DFT results

Formula; Functional; Remark; Energy of the dissociatively chemisorbed state relative to the isolated molecule and sheet [eV]
isolated O₂ molecule on free-standing graphene with a di-vacancy rimmed by 4 substitutional N atoms; r2SCAN+rVV10; "r2SCAN+rVV10 missed its lab check on the few such cases measured; one such state, which may not be the lowest"; -0.059